At the HSE06 level, full-Heusler AuBa₂Sb shows a compression modulus of 33 GPa.
At the PBEsol level, a Fe-for-Ni substitution in Zn₅NiPd in P4/mmm (1 in 4) shows an a-axis lattice constant of 4.052 Å, a cell parameter along the c axis of 5.985 Å, a mean distance between the dopant and its 8 nearest neighbours of 2.418 Å and a relative change in volume per atom of 0.441 %.
According to HSE06+D3(BJ), a nanosheet of Te₂Se in R3m (4 layers) has a calculated band gap of 0.00 eV.
At the Stillinger-Weber (force field) level, Hg₂Cd₃S₂Te₃ in Cm shows a volume of 30.0 Å^3/atom.
As measured, VCsI3 (P63/mmc) has an ordered moment of 1.64 μB (CsNiCl3 type, for V, neutron diffraction). At the MGGAC level, VCsI₃ in P6₃/mmc (remark: not the ground state) shows a maximum local spin moment of 2.704 Bohr magnetons.
At the LDA level, a neutral Te-on-Sn antisite (site 1 of 2) in PbSn3Te4 in Cmmm (32-atom cell) shows a calculated energy separation between the highest filled and lowest empty states of 0.000 eV.
At the rev-vdW-DF2 level, a neutral Ga-on-Hf antisite (14-fold site) in Ga₂CuHf₆ in P6̄2m (27-atom cell, from the pure elements) (remark: doubtful: it includes the strain energy of another functional's geometry) shows an energy of formation of -0.24 eV.
According to PBEsol, the (010) facet of Sc₃SbSe₂ in C2/c (11.7 Å film) has an E_surf of 0.94 J m⁻².
According to HSE06, a (110) film of TaOsSb (about 13 Å thick (on the ordered crystal's own axes)) has a calculated band gap of 0.29 eV.
According to optB88-vdW, an In-for-Mg substitution in SnLaMg in P6₃/mmc (1 in 12) (remark: doubtful: it includes the strain energy of another functional's geometry) has a substitution energy of 0.11 eV.
According to PBEsol, the (110) surface of Rh2CoAl3 in P4/mmm (8.3 Å film) has an E_surf of 2.19 J m⁻².
According to PBEsol, ScYLa₂ in R3m has a compression modulus of 36 GPa.
At the vdW-DF level, InZn₂Ba₄ in R3̄m (remark: doubtful: it includes the strain energy of another functional's geometry) shows a ΔE_f of -0.20 eV atom⁻¹.
According to r2SCAN, CeKSiS₄ in P2₁ has a maximum local spin moment of 0.991 Bohr magnetons.
At the PBEsol level, a (001) surface slab of CrHfP (about 8 Å thick) shows a N(E) within ~0.2 eV of E_F of 0.755 states/eV per atom and a maximum local spin moment of 0.000 Bohr magnetons.
At the PET-OMat-S (machine-learned potential) level, Al₃AgNiPt in P3m1 shows a lowest ω_opt(Γ) (< 0 if imaginary) of 57.16 cm⁻¹.
At the HSE06 level, a Mo-for-Ti substitution in Ruddlesden-Popper TiSr₂O₄ (1 in 5) (remark: doubtful: differences from other cells or methods may come from unequal k-meshes, smearings or other settings) shows a maximum local spin moment of 1.509 Bohr magnetons.
At the PBEsol level, the (100) facet of MnSr₂O₃F in P4/nmm (7.6 Å film) (remark: not the ground state) shows an ionization energy of 3.47 eV.
According to r2SCAN+SOC, a Bi-for-As substitution in ordered RhAs₀.₅Sb₀.₅ in P2₁/c (12.5% Bi) has a N(E) within ~0.4 eV of E_F of 0.444 states/eV per atom.
According to EV93, a Sc-for-Sr substitution in Ca₅Sr₂Ba₅ in C2/m (1 in 6) has a N(E) within ~0.4 eV of E_F of 1.514 states/eV per atom.
At the vdW-DF3-opt2 level, a (110) surface slab of CuMoZr₂ (about 7 Å thick) shows a workfunction of 4.45 eV.
According to r2SCAN, the (100) facet of Ni₂PdCo in I4̄m2 (5.4 Å film) has a maximum local spin moment of 2.179 Bohr magnetons.
According to HSE06, the (010) facet of ZnBeTe₂ in Cm (10.3 Å film) has an E_surf of 0.32 J m⁻².
At the r2SCAN level, a C-for-O substitution in rutile-type RuO₂ (1 in 16) shows an a-axis lattice constant of 4.548 Å, a cell parameter along the c axis of 3.049 Å, a mean distance between the dopant and its 3 nearest neighbours of 1.893 Å and a relative change in volume per atom of 1.137 %.